First-principles data

La4Ni3Pb4 (space group R3) was studied in r2SCAN, where its a-axis length equals 9.852 Å and its c-axis lattice parameter equals 10.41 Å.
Within HSE06, a thin (110)-oriented layer of Co2 Pt1 (about 7 Å thick ({100} on the underlying cubic axes), with Rh for the outermost Co) is found to have a calculated band gap of 0.0 eV.
The (010) surface of LaAs2 (space group P21/c) (3.4 Å film) was studied in HSE06, where its calculated band gap equals 0.0 eV.
A neutral Sn vacancy in Li1 Pd1 Sc1 Sn1 (space group F-43m) (32-atom cell, from the pure elements) was studied in MACE-MPA-0 (machine-learned potential), where its formation energy E<sub>f</sub> equals 3.3 eV.
Within LDA, Mg2NiS2O2 (space group Cmmm) is found to have a total magnetic moment per atom of 0.1 μ_B/atom.
The (100) surface of Sr2Pd2Ag (space group P4/mbm) (14.8 Å film) was studied in r2SCAN, where its mean density of states in a window of roughly ±0.2 eV centred on E<sub>F</sub> equals 0.404 states/eV per atom.
Within r2SCAN, a Fe1 Li1 O3(100) slab (space group Pnna) (7.1 Å film) (remark: not the ground state) is found to have a total magnetic moment per atom of 0.6 μ_B/atom.
a Cu1 Ga1 Mn1(11-20) slab (space group P6<sub>3</sub>/mmc) (8.2 Å film) was studied in HSE06, where its total magnetic moment per atom equals 1.4 μ_B/atom.
Within HSE06, an Ag2 O4 Si1 Zn1(100) slab (space group I-4) (7.4 Å film) is found to have a calculated minimum vertical band gap of 2.289 eV.
Pt at the Au position (next to 4 In and 4 Sb) in Au3 Bi1 In3 Sb2 (space group P3m1) (1 in 12) was studied in r2SCAN (remark: doubtful), where its mean density of states in a window of roughly ±0.4 eV centred on E<sub>F</sub> equals 0.401 states/eV per atom.
Pt at the Ir position (site 1 of 2) in Al2 Ir2 Mn1 Ni1 Ti2 (space group P-4m2) (1 in 8) was studied in optB88-vdW, where its mean density of states in a window of roughly ±0.4 eV centred on E<sub>F</sub> equals 0.444 states/eV per atom.
Within PBEsol, In1 Rh4 Sn6 (space group I-42m) is found to have a K<sub>0</sub> of 116 GPa.
A neutral H vacancy in CsHSe (space group R3m) (36-atom cell) was studied in r2SCAN+D3(BJ), where its cell spin magnetic moment equals 1 Bohr magnetons and its largest on-site spin moment equals 0.869 Bohr magnetons.
Mn1 O4 Ti1 (space group I-4m2) was studied in mBEEF, where its largest on-site spin moment equals 2.806 Bohr magnetons.
N at the O position in inverse perovskite Rb<sub>3</sub>AuO (1 in 7) was studied in r2SCAN+D3(BJ)-ATM, where its cell spin magnetic moment equals 1 Bohr magnetons and its largest on-site spin moment equals 1.060 Bohr magnetons.
Within r2SCAN, a Co1 Sb1 Sc4(001) slab (space group C2/c) (12.6 Å film) is found to have a work function Φ of 3.2 eV.
Within PET-OMat-S (machine-learned potential), ZrGe3 (space group Cmcm) is found to have a cell volume per atom of 19 A^3/atom.
Within r2SCAN, neutral antisite Co on the Sc sublattice in Co4 Sc1 Zn1 (space group F-43m) (24-atom cell) is found to have an average outward movement of the atoms coordinating the defect site of -0.056 Å and a maximum change in position of a host atom of 0.075 Å.
Within PET-OMat-S (machine-learned potential), Ti substituting for Hf in HfMn (space group Fd-3m) (1 in 12) is found to have an energy of substitution of 0.0 eV.
Within HSE06+D3(BJ), a nanosheet of I2 Pd1 Te1 (space group P2<sub>1</sub>/m) (1 layer) is found to have a VBM depth below vacuum of 6.2 eV.
an Au6 Ba2 Pd1 Si1(10-10) slab (space group R-3m) (7.6 Å film) was studied in r2SCAN, where its mean density of states in a window of roughly ±0.2 eV centred on E<sub>F</sub> equals 0.277 states/eV per atom.
an Al1 As1 In1 Sb1(110) slab (space group Pmn2<sub>1</sub>) (3.7 Å film) was studied in optB86b-vdW (remark: doubtful: it includes the strain energy of another functional's geometry), where its E<sub>surf</sub> equals 0.5 J/m^2.
A neutral Si vacancy in Ir2 Mg2 Si1 (space group P4/mbm) (40-atom cell) was studied in revTPSS, where its mean density of states in a window of roughly ±0.4 eV centred on E<sub>F</sub> equals 0.318 states/eV per atom.
Within HSE06, Hf1 In1 Ir2 (space group I4/mmm) is found to have a mean density of states in a window of roughly ±0.4 eV centred on E<sub>F</sub> of 0.164 states/eV per atom.